First-principles data

| compound | space group | system | theory | result |
|---|---|---|---|---|
| LuScTi$_{4}$Co$_{6}$ | I4/mmm | at 7.5 GPa | PBEsol+SOC | density of states within about 0.4 eV of the Fermi level 0.947 states/eV per atom; largest spin moment on one atom 0.571 μB; largest orbital moment on one atom, in size 0.028 μB |
| RhPt$_{2}$Mg$_{3}$ | P4/mmm | - | r²SCAN | formation energy -0.78 eV/atom |
| CuCNO | P63mc | - | r2SCAN+D3(BJ) | mean electron effective mass 0.64 m_e |
| ordered Cs$_{0.5}$Rb$_{2.5}$AuC$_{4}$N$_{4}$ | P1 | - | r²SCAN | volume 22.8 Å³/atom |